amorphous InGaZnO4, In atom (bonded to 5 O; 1.82 Å from the defect) at an O vacancy (charge 0; the missing O was bonded to 3 In; nearest metals In at 1.7 Å, In at 1.8 Å, In at 2.1 Å, Zn at 3.1 Å and In at 3.2 Å) | HSE06 on r2SCAN geometries (remark: such values missed their lab check, which had only other elements; a learned potential made the glass) | C_Q(¹¹⁵In) -142 MHz